DFT results

## RaLa24As23 [I422]
r²SCAN+rVV10 results
V/N: 27 Å³/atom

## V3O4 [I41md]
r²SCAN+U results
max. atomic moment: 1.81 μ_B
μ_0M_s: 0.00 T
energy change from FM to the most stable non-FM ordering: -68 meV per magnetic atom

## ordered Rb0.5K0.5Se [P-62m]
r²SCAN+rVV10 results
ΔH_f: -1.1 eV atom⁻¹

## cuprous oxide [C2/m]
r²SCAN+U results
density ρ: 6.15 g/cm³
formation energy ΔE_cp relative to the most competing phases: 50 meV atom⁻¹
expt.: Cu2O (phase not stated): density = 6 g/cm³ (cubic crystals)

## NaAc3GeTe3 [I4132]
r²SCAN+rVV10 results
computed band gap: 0.5 eV

## Ni6GaTe8Br3 [P-3m1], (0001) surface
r²SCAN+rVV10 results
E_surf: 0.1 J/m^2

## VO(AsO4)·3H2O [P-4]
r²SCAN+rVV10 results
density ρ: 2.50 g/cm³
formation energy ΔE_cp relative to the most competing phases: 25 meV atom⁻¹
cohesive energy of the solid: 4.21 eV atom⁻¹

## half-Heusler HfPdSn, neutral v_Sn
DFT (r2SCAN) results
vacancy-induced change in total magnetic moment: 0.00 μ_B

## SrCaBN2Cl [P21/m]
r²SCAN+U, at the ground state's structure results
Ce(III) 5d level depth below E_C (est.): 0.46 eV

## FeZn2 [P4/mmm]
DFT (r2SCAN) results
K_0: 93 GPa

## Ba4Nb6O19 [I23]
DFT (r2SCAN) results
density ρ: 5.27 g/cm³
formation energy ΔE_cp relative to the most competing phases: 52 meV atom⁻¹
cohesive energy of the solid: 6.57 eV atom⁻¹

## Zn4PS2Cl [I-42m]
hybrid DFT (HSE06) results
ΔH_f: -0.8 eV atom⁻¹

## CaPdZnSi2 [I-4m2]
DFT (r2SCAN) results
density ρ: 5.14 g/cm³
formation energy ΔE_cp relative to the most competing phases: -31 meV atom⁻¹
cohesive energy of the solid: 4.01 eV atom⁻¹
DOS(E_F): 0.27 per eV per atom

## NaAgAuTaO4 [P2/c]
hybrid DFT (HSE06) results
ΔH_f: -1.7 eV atom⁻¹

## YPd5Hg4 [Cmmm]
DFT (r2SCAN) results
density ρ: 12.67 g/cm³
formation energy ΔE_cp relative to the most competing phases: 62 meV atom⁻¹
cohesive energy of the solid: 3.05 eV atom⁻¹
DOS(E_F): 0.36 per eV per atom

## MnSiAs2O6 [P-1]
r²SCAN+U results
ΔH_f: -2.0 eV atom⁻¹

## MnNiSi [Pnma], (013) surface
DFT (r2SCAN) results
workfunction: 4.6 eV

## Sr4Ga2HfWO12 [P4/m]
DFT (r2SCAN) results
computed band gap: 2.9 eV

## Pb2UO5 [C2/c]
HSE06+D3 results
ΔH_f: -2.2 eV atom⁻¹

## Na2TiO3 [Cc], (010) surface
DFT (r2SCAN) results
IP: 4.6 eV

## YCo [P63/mmc]
DFT (r2SCAN) results
density ρ: 5.36 g/cm³
formation energy ΔE_cp relative to the most competing phases: -20 meV atom⁻¹
cohesive energy of the solid: 4.54 eV atom⁻¹
DOS(E_F): 0.55 per eV per atom

## Li2Ca2Sn2Te5 [P-3m1]
G0W0@r²SCAN (with r²SCAN's spin-orbit coupling added) results
computed G0W0+SOC direct band gap: 1.16 eV
computed G0W0+SOC direct–fundamental gap difference: 0.00 eV

## CdIn2GeN4 [Pmn21]
DFT (r2SCAN) results
density ρ: 6.81 g/cm³
formation energy ΔE_cp relative to the most competing phases: -3 meV atom⁻¹
cohesive energy of the solid: 3.72 eV atom⁻¹

## WOs [Pmma]
DFT (r2SCAN) results
computed band gap: 0.0 eV
expt.: WOs (phase not stated): band gap = 0 eV (a metal, no gap)

## Sc2Al2Si2C5 [R-3m]
DFT (r2SCAN) results
K_0: 180 GPa

## Rb4MgO3 [P21/c]
r²SCAN+rVV10 results
computed band gap: 2.5 eV

## Pd4Ge3As9 [R3]
DFT (r2SCAN) results
magnetization M: 0.0 μB per atom

## NaSr4O4F [I4/m]
DFT (PBEsol) results
density ρ: 4.62 g/cm³

## KLa3Te4 [R-3m]
DFT (r2SCAN) results
rigidity modulus: 19 GPa
Young's modulus of elasticity: 49 GPa

## Mg3Zn11O14 [P3]
r²SCAN+rVV10 results
V/N: 12 Å³/atom

## ZrMo2O8 [C2/c]
DFT (r2SCAN) results
rigidity modulus: 42 GPa
Young's modulus of elasticity: 111 GPa

## type-I clathrate Ba4Zn3Si20
DFT (r2SCAN) results
magnetization M: 0.0 μB per atom